First-principles data

Calculations on NpFe2Si2 (I4/mmm) with DFT (r2SCAN) yield an energy of formation of -0.45 eV per atom.

With hybrid DFT (HSE06), we obtain for barium hexafluorohafnate (P-31c) an energy of formation of -4.03 eV per atom.

With r2SCAN+rVV10, we obtain for Eu₂TeCl₂ (P-3m1) an energy of formation of -2.46 eV per atom.

Calculations on PbAs₂S₁₂ (P1) with DFT (PBE) yield an energy of formation of -0.08 eV per atom.